YMoN3 (C2/c, no. 15) by r²SCAN+rVV10 => density 5.25 g/cm³, energy above competing phases -34 meV/atom, cohesive energy 6.10 eV/atom
Os2AuBe3 (P4/mmm, no. 123) by r2SCAN meta-GGA => density 14.54 g/cm³, energy above competing phases 158 meV/atom, cohesive energy 5.29 eV/atom, states at Fermi level 0.48 per eV per atom
La2AlSi3 (Imm2) by r2SCAN meta-GGA => density 4.80 g/cm³, energy above competing phases 2 meV/atom, cohesive energy 4.97 eV/atom, states at Fermi level 0.33 per eV per atom
rhombohedral Sb (R-3m) by r²SCAN+D4 => density 6.56 g/cm³, energy above competing phases 3 meV/atom, states at Fermi level 0.07 per eV per atom [measured: density 6.69 g/cm³ (300 K)]
Zn3In2Te6 (C2, no. 5) by r2SCAN meta-GGA => density 5.57 g/cm³, energy above competing phases 9 meV/atom, cohesive energy 2.59 eV/atom
La9ErO15 (P1, no. 1) by HSE06 hybrid DFT => density 6.88 g/cm³, energy above competing phases 37 meV/atom
GaAlAsP (R3m, no. 160) by r2SCAN meta-GGA => density 3.90 g/cm³, energy above competing phases 33 meV/atom, cohesive energy 3.74 eV/atom
GeSeS (P2_1/c, no. 14) by r²SCAN+rVV10 => density 3.95 g/cm³, energy above competing phases 7 meV/atom, cohesive energy 3.62 eV/atom [measured: GeSeS (α): density 4 g/cm³]
ScZr7 (P-6m2, no. 187) by r2SCAN meta-GGA => density 6.02 g/cm³, energy above competing phases 18 meV/atom, cohesive energy 5.47 eV/atom, states at Fermi level 0.65 per eV per atom
Zn3CoFe8O16 (P-4m2, no. 115) by r2SCAN meta-GGA => density 5.34 g/cm³, energy above competing phases 30 meV/atom, cohesive energy 4.88 eV/atom
V3Zn (Pm-3n, no. 223) by DFT (PBEsol) => density 6.97 g/cm³, energy above competing phases 50 meV/atom, states at Fermi level 1.87 per eV per atom
CsMg4Sb2P (P4/mmm, no. 123) by r²SCAN+rVV10 => density 3.61 g/cm³, energy above competing phases 49 meV/atom, cohesive energy 2.82 eV/atom
ThRh4Zn3 (R-3m, no. 166) by r2SCAN meta-GGA => density 11.14 g/cm³, energy above competing phases 33 meV/atom, cohesive energy 4.62 eV/atom, states at Fermi level 0.38 per eV per atom
RbThF5 (P2_1/c, no. 14) by r2SCAN meta-GGA => density 6.03 g/cm³, energy above competing phases 1 meV/atom, cohesive energy 5.66 eV/atom
TiNb5C5 (C2/m) by r2SCAN meta-GGA => density 7.26 g/cm³, energy above competing phases 31 meV/atom, cohesive energy 7.53 eV/atom, states at Fermi level 0.33 per eV per atom
YRhGa3Ge (Cmcm, no. 63) by r2SCAN meta-GGA => density 7.30 g/cm³, cohesive energy 4.29 eV/atom, states at Fermi level 0.212 per eV per atom
CaV4O9 (P4/n, no. 85) by r²SCAN+U => density 3.73 g/cm³, energy above competing phases 8 meV/atom
Cr8Ru (I4/mmm) by r2SCAN meta-GGA => density 7.34 g/cm³, energy above competing phases 49 meV/atom, cohesive energy 3.75 eV/atom, states at Fermi level 0.26 per eV per atom
GeSi2S6 (C2/c, no. 15) by r²SCAN+rVV10 => density 2.67 g/cm³, energy above competing phases 52 meV/atom, cohesive energy 4.16 eV/atom
Ba3Ru2O9 (C2/c, no. 15) by r²SCAN+U => density 6.22 g/cm³, energy above competing phases 7 meV/atom
Nb6GaSn (Pm-3, no. 200) by r²SCAN+rVV10 => density 8.70 g/cm³, energy above competing phases 39 meV/atom, cohesive energy 6.12 eV/atom, states at Fermi level 1.18 per eV per atom
AgAuCl4 (C2/c, no. 15) by optB86b-vdW => density 5.11 g/cm³, energy above competing phases -42 meV/atom
tetragonal ZrOS by r2SCAN meta-GGA => density 5.60 g/cm³, energy above competing phases 29 meV/atom, cohesive energy 6.60 eV/atom [measured: ZrOS (phase not stated): density 4.87 g/cm³]
Mg3Te2Se (R-3m, no. 166) by r²SCAN+rVV10 => density 4.69 g/cm³, energy above competing phases 49 meV/atom, cohesive energy 3.31 eV/atom
Ho3GaO6 (Cmc2_1, no. 36) by r2SCAN meta-GGA => density 8.46 g/cm³, energy above competing phases 0 meV/atom
Pt2S3 (R-3m, no. 166) by r²SCAN+D4 => density 8.89 g/cm³, energy above competing phases 86 meV/atom, states at Fermi level 0.20 per eV per atom
monoclinic MgWO4 by r2SCAN meta-GGA => density 6.89 g/cm³, energy above competing phases -99 meV/atom, cohesive energy 6.16 eV/atom [measured: density 6.89 g/cm³]
Ca2YSbO6 (P2_1/c, no. 14) by r2SCAN meta-GGA => density 4.91 g/cm³, energy above competing phases -31 meV/atom, cohesive energy 5.73 eV/atom
ScCo3C (Pm-3m) by r2SCAN meta-GGA => density 6.90 g/cm³, energy above competing phases 85 meV/atom, cohesive energy 5.32 eV/atom, states at Fermi level 0.45 per eV per atom
CuInSeS (Cc) by r2SCAN meta-GGA => density 5.26 g/cm³, energy above competing phases 2 meV/atom, cohesive energy 3.54 eV/atom
BaBPO5 (P3221) by r2SCAN meta-GGA => density 4.18 g/cm³, energy above competing phases -24 meV/atom, cohesive energy 6.13 eV/atom
Rb2As3 (Fmmm, no. 69) by r²SCAN+rVV10 => density 3.81 g/cm³, energy above competing phases -22 meV/atom, cohesive energy 2.71 eV/atom